C (R3̄m) was studied in rev-vdW-DF2, where its lowest zone-center optical phonon frequency (negative if imaginary) equals 14.13 cm⁻¹.
Within PET-MAD-S 1.6 (machine-learned potential), the neutral vacancy (Vac_Al) (site 1 of 2) in dhcp Al (48-atom cell, from the pure elements) is found to have an energy of formation of 0.63 eV.
Within GGA-PBEsol, a neutral oxygen self-interstitial (Oᵢ) in low cristobalite (SiO₂) (24-atom cell) is found to have a maximum atomic displacement in the host lattice of 0.855 Å.
Within GGA-PBEsol, a neutral oxygen vacancy defect (Vac_O) (next to 2 Mg and 2 Zn) in Zn₂MgO₃ (I4̄m2) (30-atom cell, from the pure elements) is found to have an energy of formation of 4.78 eV.
Within MACE-MPA-0 (machine-learned potential), a neutral oxygen vacancy defect (Vac_O) (next to 2 Ge and 1 Si) in ordered Ge₀.₅Si₀.₅O₂ (P4̄2₁m) (24-atom cell, from the pure elements) is found to have an energy of formation of 4.87 eV.
Within GGA-PBEsol, a W(110) slab (11.2 Å film) is found to have a mean nearest-neighbor separation of 2.683 Å, a vertical distance between the film's topmost and bottommost nuclei of 8.790 Å and a minimum interatomic distance of 2.672 Å.
a GaN(101̄0) slab (11.2 Å film) was studied in PBE0@PBE, where its calculated bandgap equals 3.30 eV. In experiments on bulk GaN (P63mc), the band gap is 3.36 eV (bulk).
Within LDA, SeS (P2) is found to have a direction-averaged hole mass m_h (harmonic mean) of 0.253 m_e.
A substitutional sulfur impurity at the nitrogen site (S_N) in Ge₃N₄ (I4̄3d) (1 in 16) was studied in GGA-PBEsol, where its a-axis length equals 6.927 Å, its mean distance between the dopant and its 3 nearest neighbours equals 2.246 Å and its relative change in volume per atom equals 5.342 %.
Within GGA-PBEsol, BiAlNi₆ (Pmm2) is found to have a DOS within ~0.4 eV of E_F of 0.839 states/eV per atom.
Within RPBE+D3+SOC, a thin (0001)-oriented layer of Ag (about 10 Å thick, with Al for the outermost Ag) is found to have a DOS within ~0.2 eV of E_F of 0.356 states/eV per atom.
a BiNaS₂(112̄0) slab (R3̄m) (8.0 Å film) was studied in revPBE+D3(BJ) (remark: doubtful: it includes the strain energy of another functional's geometry), where its surface formation energy equals 0.78 J m-2.
Within LAK, a PbSO₃(010) slab (P2₁/m) (10.8 Å film) is found to have a VBM depth below vacuum of 6.39 eV.
a GaHf(112̄0) slab (P6̄m2) (10.9 Å film) was studied in GGA-PBE, where its mean nearest-neighbor separation equals 2.863 Å, its vertical distance between the film's topmost and bottommost nuclei equals 9.132 Å and its minimum interatomic distance equals 2.793 Å.
Within LDA, the (010) surface of HfTiGe2 (Amm2) (3.8 Å film) is found to have a DOS within ~0.2 eV of E_F of 1.303 states/eV per atom.
A substitutional germanium impurity at the gallium site (Ge_Ga) in GaInS₃ (R32) (12.5% Ge) was studied in GGA-PBE (remark: doubtful), where its net magnetic moment of the simulation cell (spin only) equals 0.926 μ_B and its largest local magnetic moment (spin contribution) equals 0.131 μ_B.
an AlN(101̄0) slab (8.1 Å film) was studied in GGA-PBEsol, where its electron affinity equals 3.13 eV. Experiment gives AlN (P63mc) an electron affinity of 1.9 eV.
a BiAgS₂(112̄0) slab (R3̄m) (8.0 Å film) was studied in GGA-PBE, where its VBM depth below vacuum equals 4.66 eV.
a ZnMg₂S₃(112̄0) slab (P3̄m1) (5.4 Å film) was studied in PBE+D3 (remark: doubtful: it includes the strain energy of another functional's geometry), where its surface formation energy equals 1.21 J m-2.
Within GGA-PBE, a SnS₂(110) slab (I4̄2d) (8.7 Å film) is found to have a VBM depth below vacuum of 6.58 eV. In experiments on SnS2 (P-3m1), the ionisation energy is 6.44 eV (single crystal, 300 K, slight surface contamination, possible band bending, XPS).
Within PBE0@PBE, an isolated sheet of ordered Hf₀.₅Zr₀.₅Se₂ (C2/m) (2 layers) (remark: doubtful: the step to a band edge, which was taken from another method's bands, may not hold here) is found to have an electron affinity of 4.50 eV.
A substitutional tantalum impurity at the niobium site (Ta_Nb) in NbHfS₄ (P3̄m1) (1 in 4) was studied in PBE+D3(BJ), where its energy of substitution equals -0.09 eV.
A neutral copper interstitial (Cuᵢ) in ordered Sc₀.₅Al₀.₅N (P3m1) (36-atom cell) was studied in GGA-PBEsol, where its maximum atomic displacement in the host lattice equals 0.212 Å.
In₂S₂Se (Cc) was studied in GGA-PBE (remark: doubtful), where its DOS within ~0.4 eV of E_F equals 0.016 states/eV per atom.
Within GGA-PBEsol, a ZnCuSrGe₂(100) slab (I4̄m2) (4.2 Å film) is found to have a surface formation energy of 0.99 J m-2.
Within TPSS, ordered Al₀.₅In₀.₅ (P4/mmm) (remark: doubtful) is found to have a DOS within ~0.4 eV of E_F of 0.431 states/eV per atom.
Within GGA-PBEsol, In₂YN₃ (P3̄m1) is found to have an a-axis length of 3.366 Å and a cell length c of 8.001 Å.
Within PW91, inverse perovskite Ba3PbO (Pm-3m) (remark: doubtful: it includes the strain energy of another functional's geometry) is found to have a heat of formation of -1.40 eV/atom.
Within vdW-DF-C09, a neutral O interstitial in diamond cubic Si (Fd-3m) (32-atom cell) is found to have a calculated largest eigenvalue gap in the neighborhood of the Fermi level of 0.490 eV and a calculated energy of the lowest unoccupied state relative to the highest occupied state of 0.490 eV. Measurements on undoped Si (diamond, Fd-3m) find a band gap of 1.11 eV (298 K).
An isolated sheet of CdI2-type FeBr₂ (2 layers) was studied in LDA, where its workfunction equals 5.13 eV.
an Ir₃Mo(111) slab (Pm3̄m) (4.4 Å film) was studied in GGA-PBE, where its workfunction equals 5.31 eV.
Within GGA-PBEsol, ScBiAl2O6 (R3) is found to have a direction-averaged hole mass m_h (harmonic mean) of 1.533 m_e, a shear modulus (VRH average) of 96.20 GPa, an E_VRH of 242.5 GPa, an elastic stiffness coefficient c11 of 349.5 GPa, an elastic stiffness coefficient c12 of 147.8 GPa and an elastic stiffness coefficient c13 of 81.39 GPa.